Computed values

PBEsol predicts that Zn substituting for Ga (site 3 of 4) in Ga4B3As7 (Cm) (1 in 12) has a computed HOMO-LUMO gap of 0.000 eV.
HSEsol gives PdPtTe$_2$Se$_2$ (Pc) a computed HOMO-LUMO gap of 0.000 eV.
vdW-DF-cx gives Ag$_3$AsO$_4$ (R3c) a computed HOMO-LUMO gap of 0.164 eV.
DD-r²SCANH gives a substitutional Mn impurity at the Mo site (4-fold site) in beta′-MoO$_3$ (P2$_1$/c) (1/8 substitution) a computed HOMO-LUMO gap of 2.287 eV, a net spin magnetization integrated over the cell of 1 Bohr magnetons and a largest local spin magnetic moment μ$_{spin}$ of 1.642 Bohr magnetons.
HSE06 gives VSc$_3$O$_6$ (R$\bar{3}$) a computed HOMO-LUMO gap of 2.923 eV and a largest local spin magnetic moment μ$_{spin}$ of 1.835 Bohr magnetons.
r²SCAN+rVV10 gives a substitutional P impurity at the Te site (site 2 of 2) in SnCdCu$_2$SeTe$_3$ (Cm) (8.33% P doping) a computed HOMO-LUMO gap of 0.000 eV.
DD-r²SCANH predicts that a neutral Sb vacancy (8-fold site) in AlRb$_6$Sb$_3$ (P2$_1$/m) (periodic cell with 40 atoms) has a computed HOMO-LUMO gap of 0.875 eV, a net spin magnetization integrated over the cell of 1 Bohr magnetons and a largest local spin magnetic moment μ$_{spin}$ of 0.099 Bohr magnetons.
HSE06 gives a neutral Ge vacancy (site 4 of 4) in Y$_4$Ge$_7$ (P2$_1$) (periodic cell with 44 atoms) a computed HOMO-LUMO gap of 0.000 eV.